DFT results

TaKCl$_{6}$ in #82
functional: r2SCAN+rVV10
density: 3.13 g/cm³
energy above competing phases: 16 meV/atom
cohesive energy: 3.99 eV/atom

Y6Ir2Al in Immm
functional: r2SCAN meta-GGA
magnetic moment: 0.00 μB per atom

K2Na5O2I3 in I4/mmm
functional: r2SCAN meta-GGA
formation energy: -1.47 eV per atom

Tl3AlF6 in Fm-3m
functional: r2SCAN meta-GGA
magnetic moment: 0.00 μB per atom

ZrTaSe3 in P6322
functional: DFT (PBE)
formation energy: -1.07 eV per atom

BiAgCl$_{6}$ in #148
functional: r2SCAN meta-GGA
volume: 27.1 Å³ per atom

Mg2V2O5(OH)3 in P1
functional: r2SCAN+D3
formation energy: -2.25 eV per atom

tolbachite (CuCl$_{2}$), double counting: following, kelvin: 600
functional: PBEsol+DMFT at 600 K, paramagnetic
mass enhancement by DMFT: 1.1
electronic heat capacity coefficient γ by DMFT, per formula unit: 6.2 mJ/(mol K²)
paramagnet's largest lasting local moment along one axis by DMFT: 0.1 μB
largest instantaneous local moment along one axis by DMFT: 0.46 μB

calcite-type AlBO3 in R-3c
functional: r2SCAN0
formation energy: -3.03 eV per atom

Tl2AgTaTe4 in I-42m
functional: r2SCAN+rVV10
magnetic moment: 0.00 μB per atom

Fe$_{8}$O$_{9}$ in #148
functional: r2SCAN+U
density: 5.42 g/cm³
energy above competing phases: 43 meV/atom

Cu$_{3}$Ba$_{2}$O$_{4}$Br$_{2}$ in #139
functional: DFT (PBE)
density: 4.86 g/cm³
energy above competing phases: 1 meV/atom
cohesive energy: 4.13 eV/atom
states at Fermi level: 0.24 per eV per atom

V$_{2}$LiO$_{4}$ in #227, element: Li
functional: r2SCAN+U
mean voltage of filling it with Li: 2.41 V

Sb2HCl5 in Pm
functional: r2SCAN+D4
volume: 28.9 Å³ per atom

Ag$_{3}$TlSe$_{2}$ in #164
functional: DFT (PBE)
density: 6.23 g/cm³
energy above competing phases: 8 meV/atom
cohesive energy: 2.64 eV/atom

Fe$_{2}$SrO$_{4}$ in #216
functional: r2SCAN+U
magnetic moment: 0.00 μB per atom

GaFeMn$_{6}$N$_{2}$ in #225
functional: r2SCAN meta-GGA
formation energy: -0.32 eV per atom

HCl in Cmc21
functional: CCSD(T) on pairs of molecules (with Hartree-Fock, MP2 and D4 for the rest)
lattice energy by CCSD(T): 23.2 kJ/mol

OsHo$_{3}$ in #62
functional: r2SCAN meta-GGA
density: 11.00 g/cm³
states at Fermi level: 0.59 per eV per atom

Zr3V5Co in Imma
functional: r2SCAN meta-GGA
formation energy: -0.04 eV per atom

BiLaBa$_{2}$O$_{6}$ in #12
functional: r2SCAN meta-GGA
magnetic moment: 0.00 μB per atom

HgTa$_{8}$Se in #99, compare: mixture
functional: PBEsol against the same mixture
energy in PBEsol above the mixture of its competing phases: 70 meV per atom

RhZrP in #216
functional: r2SCAN meta-GGA
density: 7.06 g/cm³
energy above competing phases: 212 meV/atom
cohesive energy: 6.01 eV/atom

MgBaSiS$_{4}$ in #40
functional: HSE06 hybrid DFT
calculated band gap: 4.67 eV

scheelite LuLiF$_{4}$
functional: DFT (PBE)
formation energy: -3.69 eV per atom

CaRh2PdB2 in Cmmm
functional: r2SCAN meta-GGA
density: 7.79 g/cm³
energy above competing phases: 80 meV/atom
cohesive energy: 5.49 eV/atom
states at Fermi level: 0.41 per eV per atom

FrRbHfF6 in P63mc
functional: r2SCAN meta-GGA
density: 5.55 g/cm³
energy above competing phases: 22 meV/atom

CoSO$_{4}$F in #15
functional: r2SCAN+U
largest atomic moment: 3.07 μB
magnetisation: 0.00 T
lead of parallel spins over the best other order: -60.2 meV per magnetic atom

Li3Rh2 in Pnma
functional: r2SCAN+rVV10
remark: the magnetic order is undecided
magnetic moment: 0.00 μB per atom

NbP$_{2}$O$_{7}$ in #4
functional: r2SCAN meta-GGA
density: 3.14 g/cm³
cohesive energy: 5.80 eV/atom

Cd$_{2}$CrBa$_{2}$Sb$_{2}$O$_{2}$ in #139
functional: r2SCAN meta-GGA
density: 6.65 g/cm³
cohesive energy: 3.68 eV/atom

Ni$_{4}$Ti$_{5}$ in #193
functional: r2SCAN meta-GGA
formation energy: -0.26 eV per atom